Calculated properties

β-GaS, free-standing 2D crystal, 2L
functional: PBE+D3(BJ)
cleavage energy: 0.3 J/m2

Ba₂CaPbGe₄O₁₂ in I4/mmm
functional: GGA-PBE
remark: doubtful: it includes the strain energy of another functional's geometry
E_mix (ref. BaCaGe₂O₆ and BaPbGe₂O₆, both P4/mmm): 3.181 meV/atom

tetragonal PbTiO₃ in P4mm
functional: HSE
theoretical bandgap: 2.9 eV

(112̄0)-oriented trigonal Ti₂C surface in R3̄m, 6.1 Å thick film
functional: PBE+rVV10L
electronic density of states near the Fermi level (within about 0.2 eV): 1.240 states/eV per atom

Ga₃AlP₃As in R3m, neutral phosphorus-site vacancy (site 3 of 3), 32-atom cell, chemical potentials of the pure elements
functional: PBE+D3(BJ)
remark: doubtful: it includes the strain energy of another functional's geometry
E_form: 3.3 eV

CoNi₂Cu in P4mm
functional: GGA-PBE
remark: without LO-TO splitting
highest Γ-point phonon frequency: 278 cm-1

(001)-oriented Li₄NH surface in I4₁/a, 9.8 Å thick film
functional: GGA-PBEsol
surface energy γ: 0.9 J/m2

SiSn in F-43m, (110) surface, 4.3 Å film, hydrogen-capped
functional: GGA-PBE
E_surf with the bulk solid and H₂ molecules as reference states: 0.269 J/m2